Calculated properties

SevenNet-l3i5 (machine-learned potential) predicts that orthorhombic OSeSr2 [Cmcm] has an atomic volume of 26.1 Å3/atom.
MS-PBEl predicts that a neutral native As interstitial in triclinic AsI5Pb4 [P-1] (30 atoms per supercell, pure elements as reference) (remark: doubtful: it includes the strain energy of another functional's geometry) has a ΔE_f of 1.20 eV.
HSEsol predicts that a neutral Ti vacancy (site 4 of 4) in tetragonal In2Ti9Zn [P4/mmm] (calculated in a cell of 24 atoms) has a near-Fermi-level density of states (DOS, window half-width ≈ 0.4 eV) of 0.889 states/eV per atom.
r²SCAN predicts that a neutral Zn-on-Ti antisite in HfTi2Zn3 [P4/mmm] (24-atom cell) has a mean outward NN displacement Δr around the defect of -0.046 Å and a maximum displacement of a host atom from its unrelaxed position of 0.087 Å.
SevenNet-l3i5 (machine-learned potential) predicts that a neutral Ru vacancy (next to 6 Hf and 2 Nb) in orthorhombic Hf5NbRu6 [Immm] (24 atoms per supercell, pure elements as reference) has a ΔE_f of 2.08 eV.
r2SCAN+rVV10 gives a Zn-on-Bi substitution in rhombohedral Bi2GeTe4 [R-3m] (1 of 8 replaced) a lattice parameter along the a axis of 4.295 Å, a c of 41.97 Å, a ⟨d⟩ from the doped site to its 6 NNs of 3.298 Å and a change in average atomic volume of -1.814 %.
r2SCAN+D4 gives monoclinic LiO2RbZn [C2/m] an electron band mass of 0.36 m₀.
r²SCAN gives a Hf-on-Ta substitution (8-fold site) in monoclinic NbTa2W4 [Cm] (1 of 8 replaced) a lattice parameter along the a axis of 4.592 Å, a cell parameter along the b axis of 3.205 Å, a c of 16.11 Å, a ⟨d⟩ from the doped site to its 8 NNs of 2.812 Å and a change in average atomic volume of 0.535 %.
HSE06 predicts that AuCu6Sn5 [P-6m2] has a near-Fermi-level density of states (DOS, window half-width ≈ 0.4 eV) of 0.298 states/eV per atom.
HSE06 predicts that a neutral Nb vacancy (site 2 of 4) in orthorhombic C2N3Nb4V [Amm2] (calculated in a cell of 50 atoms) has a near-Fermi-level density of states (DOS, window half-width ≈ 0.4 eV) of 0.393 states/eV per atom.
r²SCAN predicts that tetragonal Ta2W3 [P4/mmm] has an atomic volume of 16.6 Å3/atom.
TM predicts that a neutral Ta vacancy (site 2 of 2) in trigonal C3Ta2Ti [P-3m1] (calculated in a cell of 48 atoms) has a near-Fermi-level density of states (DOS, window half-width ≈ 0.4 eV) of 0.267 states/eV per atom.
PBEsol+DMFT gives TaCoAl2 [P4/mmm] a largest long-lived d-shell local moment in the paramagnetic state of 0.214 μ_B, a largest instantaneous d-shell moment m_inst of 1.322 μ_B and a quasiparticle mass renormalization of 1.325.
DD-RSH-CAM gives a Pb-on-In substitution in orthorhombic AgInTe2 [Pna21] (1 of 8 replaced) a total spin moment m_s of the cell of 1 μ_B and a highest spin moment of any atom of 0.164 μ_B.
r²SCAN predicts that a C-on-N substitution (site 2 of 8) in rhombohedral Hf2N8Ti5Zr [R3m] (dopant: C, 4.17%) has a near-Fermi-level density of states (DOS, window half-width ≈ 0.4 eV) of 0.371 states/eV per atom.
r²SCAN predicts that an In-on-Pd substitution in orthorhombic Ag3Ba4Pd [Pmm2] (1 of 4 replaced) has a lattice parameter along the a axis of 4.667 Å, a cell parameter along the b axis of 4.920 Å, a c of 12.40 Å, a ⟨d⟩ from the doped site to its 2 NNs of 2.957 Å and a change in average atomic volume of 2.090 %.